Within an optimally tuned hybrid (PBE-based), HfTaO$_3$N [P2$_1$, #4] is found to have a tuned percentage of short-range HF exchange of 17.4 % and a spread of the Wannier function used for tuning of 1.91 Å².

Li$_2$Al$_2$SeSCl$_4$ [C2, #5] was studied in an optimally tuned hybrid (PBE-based), where its tuned percentage of short-range HF exchange equals 42.9 % and its spread of the Wannier function used for tuning equals 2.03 Å².

Within an optimally tuned hybrid (PBE-based), Cu$_2$MgZrO$_4$ [C2/m, #12] is found to have a tuned percentage of short-range HF exchange of 26.0 % and a spread of the Wannier function used for tuning of 1.16 Å².

Tl$_3$BaCl$_5$ [P4/nmm, #129] was studied in an optimally tuned hybrid (PBE-based), where its tuned percentage of short-range HF exchange equals 40.9 % and its spread of the Wannier function used for tuning equals 1.89 Å².

paraelectric SbSI [Pnma] was studied in an optimally tuned hybrid (PBE-based), where its tuned percentage of short-range HF exchange equals 33.1 % and its spread of the Wannier function used for tuning equals 2.84 Å².

TlBi$_2$O$_4$Br [P4/mmm, #123] was studied in an optimally tuned hybrid (PBE-based), where its tuned percentage of short-range HF exchange equals 37.6 % and its spread of the Wannier function used for tuning equals 2.18 Å².

Within an optimally tuned hybrid (PBE-based), gamma-Sr$_2$GeSe$_4$ is found to have a tuned percentage of short-range HF exchange of 35.0 % and a spread of the Wannier function used for tuning of 2.43 Å².

Within an optimally tuned hybrid (PBE-based), LiBaSF [P4/nmm] is found to have a tuned percentage of short-range HF exchange of 35.8 % and a spread of the Wannier function used for tuning of 2.52 Å².

KHfIO$_6$ [P4/nmm, #129] was studied in an optimally tuned hybrid (PBE-based), where its tuned percentage of short-range HF exchange equals 27.8 % and its spread of the Wannier function used for tuning equals 1.27 Å².

Within an optimally tuned hybrid (PBE-based), ordered Sr$_{0.5}$Ca$_{0.5}$SiN$_2$ [P$\bar{1}$, #2] is found to have a tuned percentage of short-range HF exchange of 25.1 % and a spread of the Wannier function used for tuning of 1.66 Å².

Within an optimally tuned hybrid (PBE-based), NaInSe2 [I4/mcm] is found to have a tuned percentage of short-range HF exchange of 31.8 % and a spread of the Wannier function used for tuning of 2.26 Å².

Within an optimally tuned hybrid (PBE-based), K$_2$ZrSiO$_5$ [P6$_3$/mmc, #194] is found to have a tuned percentage of short-range HF exchange of 26.3 % and a spread of the Wannier function used for tuning of 1.21 Å².

double perovskite Cs$_2$NaScF$_6$ was studied in an optimally tuned hybrid (PBE-based), where its tuned percentage of short-range HF exchange equals 42.6 % and its spread of the Wannier function used for tuning equals 1.15 Å².

Within an optimally tuned hybrid (PBE-based), Ruddlesden–Popper Cs$_2$SnI$_2$Cl$_2$ [I4/mmm, #139] is found to have a tuned percentage of short-range HF exchange of 48.3 % and a spread of the Wannier function used for tuning of 2.56 Å².

Within an optimally tuned hybrid (PBE-based), raspite (lead tungsten oxide) is found to have a tuned percentage of short-range HF exchange of 22.4 % and a spread of the Wannier function used for tuning of 1.20 Å².

Within an optimally tuned hybrid (PBE-based), BiSeI [P3m1] is found to have a tuned percentage of short-range HF exchange of 26.7 % and a spread of the Wannier function used for tuning of 3.73 Å².

rock-salt CaSe [Fm-3m] was studied in an optimally tuned hybrid (PBE-based), where its tuned percentage of short-range HF exchange equals 39.6 % and its spread of the Wannier function used for tuning equals 2.35 Å².

gallium oxide hydroxide [Cm, #8] was studied in an optimally tuned hybrid (PBE-based), where its tuned percentage of short-range HF exchange equals 26.8 % and its spread of the Wannier function used for tuning equals 0.98 Å².

Within an optimally tuned hybrid (PBE-based), AgReO4 [I41/a] is found to have a tuned percentage of short-range HF exchange of 42.8 % and a spread of the Wannier function used for tuning of 0.76 Å².

Within an optimally tuned hybrid (PBE-based), KCuHfS$_3$ [Cmcm, #63] is found to have a tuned percentage of short-range HF exchange of 22.7 % and a spread of the Wannier function used for tuning of 0.70 Å².

Within an optimally tuned hybrid (PBE-based), Tl2HgSnSe4 [I-42m] is found to have a tuned percentage of short-range HF exchange of 24.7 % and a spread of the Wannier function used for tuning of 3.12 Å².

Within an optimally tuned hybrid (PBE-based), Rb2CuSb [Cmcm] is found to have a tuned percentage of short-range HF exchange of 33.5 % and a spread of the Wannier function used for tuning of 4.38 Å².

chalcopyrite copper aluminium disulphide was studied in an optimally tuned hybrid (PBE-based), where its tuned percentage of short-range HF exchange equals 26.1 % and its spread of the Wannier function used for tuning equals 2.91 Å².

Ba$_3$In$_2$O$_5$Cl$_2$ [I4/mmm, #139] was studied in an optimally tuned hybrid (PBE-based), where its tuned percentage of short-range HF exchange equals 22.7 % and its spread of the Wannier function used for tuning equals 1.43 Å².

MgZn3Se4 [P-4m2] was studied in an optimally tuned hybrid (PBE-based), where its tuned percentage of short-range HF exchange equals 41.3 % and its spread of the Wannier function used for tuning equals 2.29 Å².

RbAs [P2$_1$2$_1$2$_1$, #19] was studied in an optimally tuned hybrid (PBE-based), where its tuned percentage of short-range HF exchange equals 26.0 % and its spread of the Wannier function used for tuning equals 6.65 Å².

Within an optimally tuned hybrid (PBE-based), La$_4$O$_4$Se$_3$ [Amm2, #38] is found to have a tuned percentage of short-range HF exchange of 29.8 % and a spread of the Wannier function used for tuning of 2.70 Å².

TlTeF$_5$ [P1, #1] was studied in an optimally tuned hybrid (PBE-based), where its tuned percentage of short-range HF exchange equals 64.0 % and its spread of the Wannier function used for tuning equals 1.84 Å².

lead(II) zirconate [R3c, #161] was studied in an optimally tuned hybrid (PBE-based), where its tuned percentage of short-range HF exchange equals 20.0 % and its spread of the Wannier function used for tuning equals 2.40 Å².

Within an optimally tuned hybrid (PBE-based), ordered Sr$_{0.2}$Ca$_{0.8}$O [R$\bar{3}$m, #166] is found to have a tuned percentage of short-range HF exchange of 27.9 % and a spread of the Wannier function used for tuning of 1.25 Å².

enargite-type copper(I) tetrathiophosphate was studied in an optimally tuned hybrid (PBE-based), where its tuned percentage of short-range HF exchange equals 24.2 % and its spread of the Wannier function used for tuning equals 3.28 Å².

Within an optimally tuned hybrid (PBE-based), Tl$_2$HgSnS$_4$ [I$\bar{4}$2m, #121] is found to have a tuned percentage of short-range HF exchange of 21.9 % and a spread of the Wannier function used for tuning of 2.73 Å².